Computed values

We ran PBE+D3(BJ) on MoReS4 (Pm) (+0.5% uniaxial strain along [100]) and found that its density of states N(E) averaged over approximately EF ± 0.2 eV is 0.469 states/eV per atom, its energy relative to the unstrained structure is 0.157 meV per atom and its uniaxial stress (tension positive) is 0.718 GPa.

When ZrTa3Si4 (Pmm2) is calculated with DFT (PBEsol), the density of states N(E) averaged over approximately EF ± 0.2 eV is 0.446 states/eV per atom.

We ran DFT-LDA on AuAg2 (Fm-3m) (remark: doubtful) and found that its density of states N(E) averaged over approximately EF ± 0.2 eV is 0.239 states/eV per atom.

We ran DFT (PBE) on LaNiSnH2 (P63/mmc) (+3% uniaxial strain along [0001]) and found that its density of states N(E) averaged over approximately EF ± 0.2 eV is 0.402 states/eV per atom, its energy relative to the unstrained structure is 3.537 meV per atom and its uniaxial stress (tension positive) is 2.389 GPa.

When Pt2GeSi (P4/mmm) (at 2 GPa) is calculated with DFT (r2SCAN), the density of states N(E) averaged over approximately EF ± 0.2 eV is 0.439 states/eV per atom and the mean Fermi velocity ⟨vF⟩ is 6.923 10⁵ m/s.

When ZrTiBr3Cl3 (P31m) is calculated with DFT (PBE), the density of states N(E) averaged over approximately EF ± 0.2 eV is 0.534 states/eV per atom, the spin polarization ratio near the Fermi energy is 80.46 % and the largest single-site spin moment (m_max) is 0.294 Bohr magnetons.

When Si5Ge3Sn2 (R3m) (-2.4% uniaxial strain along [0001]) is calculated with DFT (r2SCAN), the density of states N(E) averaged over approximately EF ± 0.2 eV is 0.025 states/eV per atom, the energy relative to the unstrained structure is 6.707 meV per atom and the uniaxial stress (tension positive) is -3.696 GPa.

We ran MS2 on alpha′-CoFe and found that its density of states N(E) averaged over approximately EF ± 0.2 eV is 0.472 states/eV per atom, its mean Fermi velocity ⟨vF⟩ is 5.270 10⁵ m/s, its spin polarization ratio near the Fermi energy is -39.37 % and its largest single-site spin moment (m_max) is 2.953 Bohr magnetons. When it is measured, the ordered moment is 2.9 μB (for Fe).

When SnSi4C2Ge3 (Cm) (+2% uniaxial strain along [001]) is calculated with DFT (PBEsol), the density of states N(E) averaged over approximately EF ± 0.2 eV is 0.071 states/eV per atom, the energy relative to the unstrained structure is 4.628 meV per atom and the uniaxial stress (tension positive) is 4.307 GPa.

We ran WC on CdGeN2 (P3m1) (+3% biaxial strain in the (0001) plane) and found that its density of states N(E) averaged over approximately EF ± 0.2 eV is 0.165 states/eV per atom and its mean Fermi velocity ⟨vF⟩ is 1.770 10⁵ m/s.

We ran r2SCAN+rVV10 on TiSSe (P3m1) and found that its density of states N(E) averaged over approximately EF ± 0.2 eV is 0.213 states/eV per atom.

We ran SCAN on SnO (C2/m) and found that its density of states N(E) averaged over approximately EF ± 0.2 eV is 0.168 states/eV per atom.